Crystal	Case	Method	Remark	Specific surface energy [J m-2]
CrB-type manganese monoboride	(100) face, 8.7 Å film	SOGGA	doubtful: it includes the strain energy of another functional's geometry	4.24